First-principles data

r²SCAN predicts that the (100) face of Ba3B6O11F2 in P21 (outermost layer O, subsurface 2 Ba, from the bulk band edges) has an ionization energy of 5.08 eV.

r²SCAN gives the (110) surface of Ca2Al2O5 in Ima2 (ending in half a plane of Al over CaO, from the bulk band edges) an ionization energy of 4.15 eV.

HSE06 gives the (112) face of SrBiS2F in P4/nmm (outermost layer S (out of SrS), subsurface Bi, half a plane of F, S, Sr (out of SrS) and SrS, from the bulk band edges) an ionization energy of 5.40 eV.

r²SCAN predicts that the (110) face of Ba3Zn6Si4TeO20 in C2/m (outermost layer O (out of ZnO), subsurface Te, O, ZnO and O, from the bulk band edges) has an ionization energy of 6.06 eV.

r²SCAN+rVV10 gives the (001) surface of Zn2SnSe4 in I-42m (ending in half a plane of Sn over 2 Se, from the bulk band edges) an ionization energy of 5.41 eV.

HSE06 gives the (100) face of Y2P4O13 in C2221 (outermost layer half a plane of O, subsurface 2 O, from the bulk band edges) an ionization energy of 9.68 eV.

r²SCAN+rVV10 gives the (102) face of B2S3 in P21/c (outermost layer B2S3, subsurface B2S3, from the bulk band edges) an ionization energy of 6.47 eV.

HSE06 predicts that the (100) face of In3GaP4 in P-43m (outermost layer half a plane of In, subsurface 2 P, from the bulk band edges) has an ionization energy of 5.03 eV.

HSE06 predicts that the (110) face of In3AlAs4 in P-43m (outermost layer InAlAs2, subsurface As, from the bulk band edges) has an ionization energy of 5.45 eV.

r²SCAN+rVV10 gives the (0001) face of α-Mg3Bi2 in P-3m1 (outermost layer half a plane of Mg, subsurface Bi, from the bulk band edges) an ionization energy of 3.75 eV.

HSE06 predicts that the (11-20) face of Cu2(dobdc) (C8H2Cu2O6) (outermost layer Cu, subsurface O, from the bulk band edges) has an ionization energy of 6.18 eV.

r²SCAN+rVV10 gives the (130) face of SnO in Pmn21 (outermost layer SnO, subsurface SnO, from the bulk band edges) an ionization energy of 4.69 eV. Measurements on SnO (P4/nmm) find an ionisation energy of 4.65 eV (film, p-type, measured in air, photoelectron spectroscopy in air).

HSE06 gives the (01-12) face of gamma-Ca3(PO4)2 (outermost layer O, subsurface Ca, O and P, from the bulk band edges) an ionization energy of 7.87 eV.

HSE06 gives the (001) face of orthorhombic SnF2 (outermost layer F, subsurface Sn, from the bulk band edges) an ionization energy of 6.25 eV.

HSE06 gives the (100) face of In7AlP8 in F-43m (outermost layer half a plane of In, subsurface 4 P, from the bulk band edges) an ionization energy of 5.11 eV.

r²SCAN predicts that the (110) face of SrCa3F8 in Pm-3m (outermost layer SrCaF4, subsurface Ca2F4, from the bulk band edges) has an ionization energy of 7.35 eV.

r²SCAN predicts that the (001) face of delta′-SrSiO3 (outermost layer O, subsurface SrO, from the bulk band edges) has an ionization energy of 6.72 eV.

r²SCAN gives the (102) surface of PtSe in P42/mmc (ending in half a plane of Pt over PtSe2, from the bulk band edges) an ionization energy of 5.54 eV.

r²SCAN+U gives the (201) face of Mg4NiO5 in C2/m (outermost layer half a plane of Ni, subsurface O, from the bulk band edges) an ionization energy of 5.11 eV.

HSE06 gives the (10-1) face of LiTa3O8 in P21/c (outermost layer O, subsurface 2 O and O, from the bulk band edges) an ionization energy of 10.00 eV.

HSE06 predicts that the (001) surface of Y4Si2O7S3 in I41/amd (ending in half a plane of S over 4 O, from the bulk band edges) has an ionization energy of 6.64 eV.

HSE06 predicts that the (10-10) surface of BiB2O4F in P32 (ending in O over BiF (out of BiF2) and B, from the bulk band edges) has an ionization energy of 8.43 eV.

HSE06 predicts that the (010) surface of BiS2 in C2/m (ending in BiS2 over BiS2, from the bulk band edges) has an ionization energy of 5.56 eV.

HSE06 predicts that the (10-11) face of IrF3 in R-3c (outermost layer half a plane of Ir, subsurface F, from the bulk band edges) has an ionization energy of 7.94 eV.

HSE06 predicts that the (10-11) surface of LiSr3RuO6 in R-3c (ending in half a plane of LiSr over O, from the bulk band edges) has an ionization energy of 5.28 eV.

r²SCAN+rVV10 predicts that the (21-2) face of AsS2 in P21 (outermost layer 2 S, subsurface half a plane of As4S6, S, AsS (out of AsS2) and AsS, from the bulk band edges) has an ionization energy of 5.78 eV.

HSE06 predicts that the (001) surface of Al2SbAs in I-42d (ending in half a plane of Al over SbAs, from the bulk band edges) has an ionization energy of 5.66 eV.

r²SCAN+rVV10 predicts that the (111) face of C18H32MnN2O8P2 in P-1 (outermost layer half a plane of H, subsurface H, from the bulk band edges) has an ionization energy of 3.88 eV.

HSE06 gives the (10-11) face of ilmenite-type MnGeO3 in R-3 (outermost layer O, subsurface Ge, from the bulk band edges) an ionization energy of 7.65 eV.

HSE06 gives the (001) face of Cs2KCoF6 in Immm (outermost layer half a plane of Cs, subsurface F, from the bulk band edges) an ionization energy of 6.86 eV.

r²SCAN predicts that the (100) face of Sm2OS2 in P21/c (outermost layer S, subsurface Sm, from the bulk band edges) (remark: 4f levels left out) has an ionization energy of 5.16 eV.

r²SCAN predicts that the (010) face of YAlS3 in Pnma (outermost layer half a plane of Al, subsurface S, from the bulk band edges) has an ionization energy of 6.03 eV.